Q: What does HSE06 give for Cl6 Pd1 Ra1 [R-3m]?
A: The calculated smallest direct gap is 1.862 eV.

Task: estimate the r2SCAN+rVV10 result for BaCaZnCd [F-43m].
Answer: density of states within about 0.2 eV of the Fermi level 0.778 states/eV per atom and mean Fermi velocity 4.342 10⁵ m/s

Task: estimate the HSEsol result for In4RhCu [I422] (remark: without LO-TO splitting).
Answer: highest zone-center phonon frequency 218 cm-1

Task: estimate the PET-OMat-S+D3(BJ) (machine-learned potential) result for As4 Ga8 P3 Sb1 [Pm].
Answer: formation energy -0.28 eV/atom

Q: What does SCAN+rVV10 give for As3 Ga4 P1 [Amm2]?
A: The volume is 21.9 Å³/atom.

Q: What does PBEsol give for In1 N1 O2 Zn2 [Cmc21]?
A: The calculated band gap is 0.27 eV.

Task: estimate the PBEsol result for Sr5Te2S2Se [C2/m].
Answer: mean electronic relative permittivity 5.618 and long-wavelength refractive index (mean over directions) 2.370

Task: estimate the r2SCAN0 result for Al4 As2 P1 Sb1 [P-42m].
Answer: calculated band gap 2.06 eV